Calculated properties

| crystal | symmetry | system | theory | remark | result |
|---|---|---|---|---|---|
| Ba2ZrPdO6 | Fm-3m | tantalum-for-zirconium substitution, 1 in 4 | PBEsol | doubtful | total spin moment ms of the cell 0.106 Bohr magnetons; largest on-site spin moment 0.022 Bohr magnetons |
| EuPt2Si2 | C2/m | arsenic-for-silicon substitution, 1 in 12 | HSE06 | doubtful: the result may have an error that comes from the set-up or the analysis | total spin moment ms of the cell 0.058 Bohr magnetons |
| In2AlPAs2 | P3m1 | neutral indium antisite on the arsenic site (site 2 of 4), 48-atom cell | LDA | doubtful | total spin moment ms of the cell 0.000 Bohr magnetons |
| TlCuMnSe2 | I-4m2 | aluminum-for-manganese substitution, 1 in 5 | PBEsol | not the ground state | total spin moment ms of the cell 19 Bohr magnetons; largest on-site spin moment 3.956 Bohr magnetons |
| MnAlSi | I4mm | bismuth-for-silicon substitution, 1 in 16 | HSE06 | doubtful | total spin moment ms of the cell 0.393 Bohr magnetons; largest on-site spin moment 0.261 Bohr magnetons |
| BaAl4O7 | C2/c | zinc-for-aluminum substitution (site 2 of 2), 1 in 8 | LDA+U | - | total spin moment ms of the cell 1 Bohr magnetons; largest on-site spin moment 0.186 Bohr magnetons |
| Rb2OsF6 | P-3m1 | neutral copper interstitial defect, 27-atom cell | r²SCAN | - | total spin moment ms of the cell 5 Bohr magnetons; largest on-site spin moment 1.170 Bohr magnetons |
| thortveitite-type Ca2As2O7 | C2/m | Ge substituting for As, 1 in 6 | PBEsol | - | total spin moment ms of the cell 1 Bohr magnetons; largest on-site spin moment 0.388 Bohr magnetons |
| Zn3Ta2O8 | C2/c | lutetium-for-tantalum substitution, 1 in 4 | mTASK | - | total spin moment ms of the cell 2 Bohr magnetons; largest on-site spin moment 0.451 Bohr magnetons |
| PbC2N2S2 | C2/c | neutral N-on-S antisite, 28-atom cell | LDA | - | total spin moment ms of the cell 1 Bohr magnetons; largest on-site spin moment 0.487 Bohr magnetons |
| MnHfAs2O8 | I-4m2 | neutral oxygen monovacancy (2-fold site), 36-atom cell | r²SCAN | not the ground state | total spin moment ms of the cell 15 Bohr magnetons; largest on-site spin moment 4.431 Bohr magnetons |
| SrHfV2O8 | C2/m | N substituting for O (site 2 of 3), 1 in 32 | r2SCAN+rVV10 | - | total spin moment ms of the cell 1 Bohr magnetons; largest on-site spin moment 0.589 Bohr magnetons |
| MgCd2SSe2 | Imm2 | arsenic-for-selenium substitution, 1 in 10 | LDA | doubtful: the moment doesn't fit the electron count, so bands are partly filled on this k-mesh | total spin moment ms of the cell 0.840 Bohr magnetons; largest on-site spin moment 0.456 Bohr magnetons |
| Ag3NO3Se | R3c | cobalt-for-silver substitution, 1 in 12 | r²SCAN | doubtful: the moment doesn't fit the electron count, so bands are partly filled on this k-mesh | total spin moment ms of the cell 2.933 Bohr magnetons; largest on-site spin moment 2.482 Bohr magnetons |
| MgTl2ZnF6 | Fm-3m | Au substituting for Zn, 1 in 4 | LDA | - | total spin moment ms of the cell 0.997 Bohr magnetons; largest on-site spin moment 0.652 Bohr magnetons |
| Cs2CdI4 | P21/m | gallium-for-cadmium substitution, 1 in 4 | PBEsol | - | total spin moment ms of the cell 1 Bohr magnetons; largest on-site spin moment 0.273 Bohr magnetons |
| Mg2SiO4 | Cmc21 | boron-for-silicon substitution, 1 in 6 | r²SCAN | - | total spin moment ms of the cell 1 Bohr magnetons; largest on-site spin moment 0.597 Bohr magnetons |
| La2Se3 | R-3c | phosphorus-for-selenium substitution, 16.7% P | WC | - | total spin moment ms of the cell 1 Bohr magnetons; largest on-site spin moment 0.620 Bohr magnetons |
| monoclinic ZrO2 | P21/c | antimony-for-zirconium substitution, 1 in 16 | r2SCAN+D3(BJ)-ATM | - | total spin moment ms of the cell 1 Bohr magnetons; largest on-site spin moment 0.191 Bohr magnetons |
| ZnGa2Se4 | P-42m | germanium-for-gallium substitution, 1 in 8 | HSE06 | doubtful | total spin moment ms of the cell 0.500 Bohr magnetons; largest on-site spin moment 0.081 Bohr magnetons |
| wurtz-stannite AgCd2GaS4 | - | copper-for-cadmium substitution, 1 in 8 | r2SCAN+D4 | - | total spin moment ms of the cell 1 Bohr magnetons; largest on-site spin moment 0.333 Bohr magnetons |
| Cs2TlRhCl6 | Fm-3m | selenium-for-chlorine substitution, 1 in 24 | TASK | - | total spin moment ms of the cell 1 Bohr magnetons; largest on-site spin moment 0.418 Bohr magnetons |
| orthorhombic SrZrO3 | Pnma | molybdenum-for-zirconium substitution, 12.5% Mo | SOGGA | - | total spin moment ms of the cell 2.001 Bohr magnetons; largest on-site spin moment 1.451 Bohr magnetons |
| 24R-SiC | R3m | gallium-for-silicon substitution (site 3 of 8), 12.5% Ga | rev-vdW-DF2 | doubtful | total spin moment ms of the cell 0.152 Bohr magnetons; largest on-site spin moment 0.061 Bohr magnetons |
| CuAu-type CuInS2 | - | cobalt-for-indium substitution, 1 in 8 | PBEsol+SOC | doubtful: the moment doesn't fit the electron count, so bands are partly filled on this k-mesh | total spin moment ms of the cell 2.876 Bohr magnetons; largest on-site spin moment 2.070 Bohr magnetons; highest atom-resolved orbital moment mL in absolute value 0.148 Bohr magnetons |
| Ruddlesden-Popper Sr2TiO4 | - | scandium-for-strontium substitution, 1 in 10 | r2SCAN+D3(BJ) | doubtful | total spin moment ms of the cell 0.111 Bohr magnetons; largest on-site spin moment 0.018 Bohr magnetons |
| UCu2P2O10 | C2/m | N substituting for O (site 4 of 4), 1 in 20 | r²SCAN | - | total spin moment ms of the cell 1 Bohr magnetons; largest on-site spin moment 0.716 Bohr magnetons |
| PtS | P42/mmc | V substituting for Pt, 1 in 16 | RS-DDH | doubtful | total spin moment ms of the cell 3 Bohr magnetons |
| TeO3 | R-3c | Ta substituting for Te, 25% Ta | LDA | - | total spin moment ms of the cell 0.965 Bohr magnetons; largest on-site spin moment 0.086 Bohr magnetons |
| 3C-AlN | - | ruthenium-for-aluminum substitution, 6.25% Ru | LDA | doubtful: the moment doesn't fit the electron count, so bands are partly filled on this k-mesh | total spin moment ms of the cell 0.783 Bohr magnetons; largest on-site spin moment 0.347 Bohr magnetons |
| LaCuW2O8 | P-1 | phosphorus-for-oxygen substitution (site 7 of 8), 1 in 16 | BEEF-vdW | - | total spin moment ms of the cell 1 Bohr magnetons; largest on-site spin moment 0.286 Bohr magnetons |
| Ga4P2AsSb | Pm | neutral gallium antisite on the arsenic site, 32-atom cell | r²SCAN | doubtful | total spin moment ms of the cell 0.167 Bohr magnetons; largest on-site spin moment 0.021 Bohr magnetons |